First-principles data

According to r2SCAN, Br at the S position (site 1 of 2) in Ba1 Cu2 S4 Sn1 in P3121 (1 in 12) has a total spin magnetic moment of the cell of 0.966 Bohr magnetons and a maximum atom-resolved spin moment of 0.134 Bohr magnetons.
At the PBEsol level, neutral interstitial C in Fe1 Ge2 in P42/mnm (24-atom cell) (remark: doubtful: the moment doesn't fit the electron count, so bands are partly filled on this k-mesh) shows a total spin magnetic moment of the cell of 0.773 Bohr magnetons and a maximum atom-resolved spin moment of 0.293 Bohr magnetons.
At the LDA level, a neutral missing In atom (next to 1 In and 3 Se) in Ga2 In2 S1 Se3 in P3m1 (32-atom cell) (remark: doubtful: the moment doesn't fit the electron count, so bands are partly filled on this k-mesh) shows a total spin magnetic moment of the cell of 0.778 Bohr magnetons and a maximum atom-resolved spin moment of 0.263 Bohr magnetons.
At the rVV10 level, Se substituting for Br in KSrBr3 in R-3 (16.7% Se) shows a total spin magnetic moment of the cell of 1 Bohr magnetons and a maximum atom-resolved spin moment of 0.487 Bohr magnetons.
At the BEEF-vdW level, W at the Mg position in C3 Mg2 in C2/m (1 in 16) (remark: doubtful: the cell isn't fully relaxed) shows a total spin magnetic moment of the cell of 1.243 Bohr magnetons and a maximum atom-resolved spin moment of 0.803 Bohr magnetons.
At the PBEsol level, Ga at the Pb position in scrutinyite (PbO2) (1 in 8) shows a total spin magnetic moment of the cell of 1.074 Bohr magnetons and a maximum atom-resolved spin moment of 0.428 Bohr magnetons.
At the AK13 level, a neutral H interstitial in Lu2GeSiO7 in Cm (33-atom cell) shows a total spin magnetic moment of the cell of 1 Bohr magnetons and a maximum atom-resolved spin moment of 0.337 Bohr magnetons.
At the r2SCAN level, a neutral missing Rb atom in C3 O3 Rb1 in C2/m (28-atom cell) shows a total spin magnetic moment of the cell of 1 Bohr magnetons and a maximum atom-resolved spin moment of 0.107 Bohr magnetons.
According to PBEsol+D3(BJ), a neutral P interstitial in AlPS4 in C2/m (48-atom cell) has a total spin magnetic moment of the cell of 1 Bohr magnetons.
At the PBEsol+SOC level, Ni at the In position (site 2 of 2) in rhombohedral InSe (1 in 14) (remark: doubtful) shows a total spin magnetic moment of the cell of 0.989 Bohr magnetons.
At the PBEsol level, Mn at the Cu position in Cu1 In1 Si1 Te4 in I-4 (1 in 5) shows a total spin magnetic moment of the cell of 4 Bohr magnetons and a maximum atom-resolved spin moment of 3.763 Bohr magnetons.
At the r2SCAN level, Bi at the Si position in wadsleyite (Mg2SiO4) in Imma (1 in 4) shows a total spin magnetic moment of the cell of 1 Bohr magnetons and a maximum atom-resolved spin moment of 0.270 Bohr magnetons.
At the PBEsol level, Sb substituting for Te (next to 5 Ba and 1 Ca) in Ba3CaTe4 in Cmmm (1 in 16) (remark: doubtful: the moment doesn't fit the electron count, so bands are partly filled on this k-mesh) shows a total spin magnetic moment of the cell of 0.552 Bohr magnetons and a maximum atom-resolved spin moment of 0.260 Bohr magnetons.
According to r2SCAN, a neutral Ge interstitial in VGeO4 in I-4 (30-atom cell) has a total spin magnetic moment of the cell of 7 Bohr magnetons and a maximum atom-resolved spin moment of 1.503 Bohr magnetons.
At the r2SCAN level, Ir at the Cd position in stannite Cu2CdSnTe4 (1 in 4) (remark: doubtful: the moment doesn't fit the electron count, so bands are partly filled on this k-mesh) shows a total spin magnetic moment of the cell of 0.753 Bohr magnetons and a maximum atom-resolved spin moment of 0.272 Bohr magnetons.
At the r2SCAN level, a neutral Al vacancy (site 3 of 4) in In3GaAl4N8 in Cm (32-atom cell) shows a total spin magnetic moment of the cell of 3 Bohr magnetons and a maximum atom-resolved spin moment of 0.586 Bohr magnetons.